Hg₂CeF₈ (space group I4̄2m, #121) was studied in r²SCAN, where its Ce-site Vzz equals 5.83 ×10²¹ V/m² and its asymmetry parameter of the electric field gradient at Ce equals 0.00.

Within r2SCAN+rVV10, C6H14N4O2 (space group C2/c) is found to have a C 2p electron count per atom (filled states) of 2.6, a DOS-weighted average of E − E_VBM over occupied C 2p states of -5.12 eV, a H 1s electron count per atom (filled states) of 0.6, a DOS-weighted average of E − E_VBM over occupied H 1s states of -5.92 eV, an O 2p electron count per atom (filled states) of 4.8 and a DOS-weighted average of E − E_VBM over occupied O 2p states of -2.86 eV.

Ga₃Ru₈Fe₄Ge (space group R3̄m, #166) was studied in r²SCAN, where its elastic stiffness C11 equals 418 GPa, its elastic stiffness C12 equals 160 GPa, its elastic stiffness C13 equals 144 GPa, its elastic stiffness C33 equals 418 GPa, its elastic stiffness C44 equals 112 GPa and its elastic stiffness C14 equals 28.2 GPa.

Nb₃AsTe₃ (space group P6₃/m, #176) was studied in r²SCAN, where its unscreened free-carrier plasma energy ħω_p equals 1.63 eV, its lowest principal unscreened plasma frequency equals 1.25 eV, its energy of the lowest plasmon mode equals 19.18 eV, its αs (opaque sample) equals 55 %, its luminous transmittance T_lum for a 10 nm thin film equals 35 % and its spectral extent of optical hyperbolicity equals 0.00 eV.

NbBiBa₂O₆ (space group C2/m, #12) was studied in r2SCAN + SOC, where its valence-band spin-splitting energy equals 0.00 meV, its coefficient α of the SOC-induced valence-band spin splitting equals 0.00 eV Å, its conduction-band spin splitting equals 0.00 meV and its conduction-band spin-splitting constant α equals 0.00 eV Å.

Within r²SCAN, Pd₄BaP₂ (space group Cmmm, #65) (remark: metallic, and in good metals electrons carry most of the heat) is found to have a bulk-to-shear modulus ratio of 3.56, a longitudinal sound velocity of 3.79 km/s, a vt of 1.71 km/s, an average elastic wave velocity vm of 1.93 km/s, a Debye characteristic temperature of 215 K and a glass limit of κ_lat of 0.56 W/m·K.

Within r²SCAN, C₁₀H₁₈N₈O₁₄U (space group P1̄, #2) is found to have a r²SCAN energy gap without spin-orbit interaction of 2.22 eV.

Pt₂Mg₁₃ (space group P1̄, #2) was studied in r²SCAN, where its Bader partial charge averaged over Mg sites equals 0.81 e and its Bader partial charge averaged over Pt sites equals -5.24 e.